First-principles data

DFT-PBEsol predicts that SSiU (P4/nmm, No. 129) (+2.4% biaxial strain in the (001) plane, other dimensions held) has a density of states within about 0.2 eV of the Fermi energy of 1.666 states/eV per atom, a spin polarisation of the electronic states near the Fermi level of 73.27 %, a highest spin magnetic moment among all atomic sites of 1.505 μ_B, an energy relative to the unstrained structure of 22.58 meV/atom and an average in-plane stress (tensile positive) of 7.675 GPa. DFT-PBEsol predicts that Al$_{3}$CuIrNiY$_{3}$ (P$\bar{6}$2c, No. 190) has a density of states within about 0.4 eV of the Fermi energy of 0.789 states/eV per atom and a total energy with respect to the P$\bar{6}$-ordered phase of 3.838 meV/atom. MACE-MPA-0 (machine-learned potential) gives hexagonal FeGe (+3% uniaxial strain along [0001]) an energy relative to the unstrained structure of 8.872 meV/atom and a uniaxial stress (tension positive) of 6.401 GPa. DFT-r2SCAN predicts that Co$_{3}$V (P6$_{3}$/mmc, No. 194) (-3% biaxial strain in the (0001) plane) has an energy relative to the unstrained structure of 40.39 meV/atom and an average in-plane stress (tensile positive) of -22.03 GPa.